Simulation summary

When Mg2Hg2S3Se (R3m) is calculated with GGA-PBEsol, the elastic stiffness coefficient c13 is 39.39 GPa, the elastic stiffness coefficient c33 is 86.10 GPa, the elastic stiffness coefficient c44 is 14.01 GPa, the median optical transition energy is 4.429 eV, the Voigt-Reuss-Hill Poisson ratio ν_VRH is 0.369 and the polycrystalline longitudinal sound velocity is 3.859 km/s.
We ran GGA-PBEsol on tetragonal IrZr (P4/mmm) and found that its elastic stiffness coefficient c13 is 187.9 GPa, its elastic stiffness coefficient c33 is 309.3 GPa, its elastic stiffness coefficient c44 is 54.85 GPa, its Voigt-Reuss-Hill Poisson ratio ν_VRH is 0.390, its polycrystalline longitudinal sound velocity is 4.503 km/s and its S-wave velocity of the polycrystalline material is 1.913 km/s.
We ran LDA on tetragonal Ta2PbK2O7 (I4/mmm) and found that its elastic stiffness coefficient c13 is 58.81 GPa, its elastic stiffness coefficient c33 is 165.2 GPa, its elastic stiffness coefficient c44 is 33.74 GPa, its Voigt-Reuss-Hill Poisson ratio ν_VRH is 0.287, its polycrystalline longitudinal sound velocity is 5.228 km/s and its S-wave velocity of the polycrystalline material is 2.856 km/s.
When Sr4CoAg3 (R-3m) is calculated with GGA-PBEsol (remark: not the ground state), the elastic stiffness coefficient c13 is 19.74 GPa, the elastic stiffness coefficient c33 is 58.08 GPa, the elastic stiffness coefficient c44 is 16.24 GPa, the largest local magnetic moment (spin contribution) is 0.958 μ_B, the Voigt-Reuss-Hill Poisson ratio ν_VRH is 0.280 and the polycrystalline longitudinal sound velocity is 3.102 km/s.
We ran LDA on tetragonal AlAgGeSe4 (I-4) and found that its elastic stiffness coefficient c13 is 38.27 GPa, its elastic stiffness coefficient c33 is 60.57 GPa, its elastic stiffness coefficient c44 is 28.74 GPa, its Voigt-Reuss-Hill Poisson ratio ν_VRH is 0.304, its polycrystalline longitudinal sound velocity is 3.695 km/s and its S-wave velocity of the polycrystalline material is 1.961 km/s.
We ran r²SCAN on tetragonal ordered Cs0.5Rb0.5MgSb0.75As0.25 (I4mm) and found that its elastic stiffness coefficient c13 is 11.76 GPa, its elastic stiffness coefficient c33 is 25.70 GPa, its elastic stiffness coefficient c44 is 7.60 GPa, its Voigt-Reuss-Hill Poisson ratio ν_VRH is 0.243, its polycrystalline longitudinal sound velocity is 3.080 km/s and its S-wave velocity of the polycrystalline material is 1.796 km/s.
When Sr2CdH6 (P-3m1) (on the lattice of Sr2MgH6) is calculated with r²SCAN, the elastic stiffness coefficient c13 is 34.47 GPa, the elastic stiffness coefficient c33 is 107.3 GPa, the elastic stiffness coefficient c44 is 45.32 GPa, the Voigt-Reuss-Hill Poisson ratio ν_VRH is 0.226, the polycrystalline longitudinal sound velocity is 4.933 km/s and the S-wave velocity of the polycrystalline material is 2.934 km/s.
When rhombohedral TlKBr2 (R-3m) is calculated with GGA-PBEsol, the elastic stiffness coefficient c13 is 15.53 GPa, the elastic stiffness coefficient c33 is 23.78 GPa, the elastic stiffness coefficient c44 is 13.60 GPa, the Voigt-Reuss-Hill Poisson ratio ν_VRH is 0.314, the polycrystalline longitudinal sound velocity is 2.441 km/s and the S-wave velocity of the polycrystalline material is 1.272 km/s.
We ran GGA-PBEsol on tetragonal RhTa (P4/mmm) and found that its elastic stiffness coefficient c13 is 193.6 GPa, its elastic stiffness coefficient c33 is 421.0 GPa, its elastic stiffness coefficient c44 is 123.3 GPa, its Voigt-Reuss-Hill Poisson ratio ν_VRH is 0.340, its polycrystalline longitudinal sound velocity is 5.021 km/s and its S-wave velocity of the polycrystalline material is 2.474 km/s.
When tetragonal AlPd2Nb (P4/mmm) is calculated with r²SCAN, the elastic stiffness coefficient c13 is 163.7 GPa, the elastic stiffness coefficient c33 is 253.3 GPa, the elastic stiffness coefficient c44 is 114.5 GPa, the Voigt-Reuss-Hill Poisson ratio ν_VRH is 0.322, the polycrystalline longitudinal sound velocity is 5.680 km/s and the S-wave velocity of the polycrystalline material is 2.913 km/s.
We ran GGA-PBEsol on tetragonal Ga2Ca3O6 (I4/mmm) and found that its elastic stiffness coefficient c13 is 67.75 GPa, its elastic stiffness coefficient c33 is 236.2 GPa, its elastic stiffness coefficient c44 is 55.96 GPa and its Voigt-Reuss-Hill Poisson ratio ν_VRH is 0.353.
We ran r²SCAN on tetragonal Rh2Mo (I4/mmm) and found that its elastic stiffness coefficient c13 is 193.1 GPa, its elastic stiffness coefficient c33 is 436.4 GPa, its elastic stiffness coefficient c44 is 161.2 GPa, its Voigt-Reuss-Hill Poisson ratio ν_VRH is 0.290, its polycrystalline longitudinal sound velocity is 6.183 km/s and its S-wave velocity of the polycrystalline material is 3.361 km/s.
We ran r²SCAN on tetragonal Al4Ni2PtCo (P4mm) and found that its elastic stiffness coefficient c13 is 161.8 GPa, its elastic stiffness coefficient c33 is 240.8 GPa, its elastic stiffness coefficient c44 is 123.5 GPa, its largest local magnetic moment (spin contribution) is 0.823 μ_B, its orbital moment of the most magnetic element is 0.021 μ_B and its Voigt-Reuss-Hill Poisson ratio ν_VRH is 0.322.
We ran HSE on trigonal RhBaO6Br (P312) and found that its elastic stiffness coefficient c13 is 55.35 GPa, its elastic stiffness coefficient c33 is 142.5 GPa, its elastic stiffness coefficient c44 is 35.94 GPa, its Voigt-Reuss-Hill Poisson ratio ν_VRH is 0.318, its polycrystalline longitudinal sound velocity is 5.620 km/s and its S-wave velocity of the polycrystalline material is 2.905 km/s.
When tetragonal In2MgSiN4 (I-42m) is calculated with GGA-PBEsol, the elastic stiffness coefficient c13 is 131.0 GPa, the elastic stiffness coefficient c33 is 187.7 GPa, the elastic stiffness coefficient c44 is 109.8 GPa, the Voigt-Reuss-Hill Poisson ratio ν_VRH is 0.296, the polycrystalline longitudinal sound velocity is 6.802 km/s and the S-wave velocity of the polycrystalline material is 3.659 km/s.
We ran GGA-PBEsol on Fe6IrGa (R-3m) and found that its elastic stiffness coefficient c13 is 106.1 GPa, its elastic stiffness coefficient c33 is 398.6 GPa, its elastic stiffness coefficient c44 is 62.40 GPa, its largest local magnetic moment (spin contribution) is 2.473 μ_B, its Voigt-Reuss-Hill Poisson ratio ν_VRH is 0.336 and its polycrystalline longitudinal sound velocity is 5.404 km/s.
We ran GGA-PBEsol on tetragonal PbBaO2 (P4/mmm) and found that its elastic stiffness coefficient c13 is 53.26 GPa, its elastic stiffness coefficient c33 is 166.3 GPa, its elastic stiffness coefficient c44 is 34.47 GPa, its Voigt-Reuss-Hill Poisson ratio ν_VRH is 0.303, its polycrystalline longitudinal sound velocity is 4.134 km/s and its S-wave velocity of the polycrystalline material is 2.197 km/s.
We ran r²SCAN on ZnLuAlSe4 (I-4) and found that its elastic stiffness coefficient c13 is 30.31 GPa, its elastic stiffness coefficient c33 is 33.43 GPa, its elastic stiffness coefficient c44 is 21.52 GPa, its Voigt-Reuss-Hill Poisson ratio ν_VRH is 0.342, its polycrystalline longitudinal sound velocity is 3.110 km/s and its S-wave velocity of the polycrystalline material is 1.523 km/s.
We ran r²SCAN on tetragonal ordered Ba1.5Ca0.5Ti2O5 (I4/mmm) and found that its elastic stiffness coefficient c13 is 72.25 GPa, its elastic stiffness coefficient c33 is 165.5 GPa, its elastic stiffness coefficient c44 is 69.13 GPa, its largest local magnetic moment (spin contribution) is 0.215 μ_B, its Voigt-Reuss-Hill Poisson ratio ν_VRH is 0.261 and its polycrystalline longitudinal sound velocity is 6.646 km/s.
When tetragonal Fe2WCSn (P4/mmm) (fixed Fe2CrCSn cell) is calculated with HSE, the elastic stiffness coefficient c13 is 30.36 GPa, the elastic stiffness coefficient c33 is 368.6 GPa, the elastic stiffness coefficient c44 is 74.65 GPa, the largest local magnetic moment (spin contribution) is 2.687 μ_B, the Voigt-Reuss-Hill Poisson ratio ν_VRH is 0.220 and the polycrystalline longitudinal sound velocity is 4.959 km/s.
We ran GGA-PBEsol on tetragonal strontium trisulfide (SrS3) (P-42_1m) and found that its elastic stiffness coefficient c13 is 21.69 GPa, its elastic stiffness coefficient c33 is 80.64 GPa, its elastic stiffness coefficient c44 is 28.91 GPa, its Voigt-Reuss-Hill Poisson ratio ν_VRH is 0.235, its polycrystalline longitudinal sound velocity is 4.886 km/s and its S-wave velocity of the polycrystalline material is 2.877 km/s.
We ran r²SCAN on tetragonal Ni3CoV2 (P4/mmm) and found that its elastic stiffness coefficient c13 is 172.6 GPa, its elastic stiffness coefficient c33 is 350.7 GPa, its elastic stiffness coefficient c44 is 138.2 GPa, its largest local magnetic moment (spin contribution) is 2.039 μ_B, its Voigt-Reuss-Hill Poisson ratio ν_VRH is 0.335 and its polycrystalline longitudinal sound velocity is 6.118 km/s.
When trigonal ordered Cd0.5Zn0.5BeS2 (P3m1) is calculated with GGA-PBEsol, the elastic stiffness coefficient c13 is 47.55 GPa, the elastic stiffness coefficient c33 is 181.6 GPa, the elastic stiffness coefficient c44 is 28.42 GPa, the Voigt-Reuss-Hill Poisson ratio ν_VRH is 0.305, the polycrystalline longitudinal sound velocity is 5.749 km/s and the S-wave velocity of the polycrystalline material is 3.047 km/s.
When rhombohedral ScKSSe (R3m) is calculated with r²SCAN, the elastic stiffness coefficient c13 is 26.55 GPa, the elastic stiffness coefficient c33 is 87.79 GPa, the elastic stiffness coefficient c44 is 31.22 GPa, the Voigt-Reuss-Hill Poisson ratio ν_VRH is 0.235, the polycrystalline longitudinal sound velocity is 5.268 km/s and the S-wave velocity of the polycrystalline material is 3.100 km/s.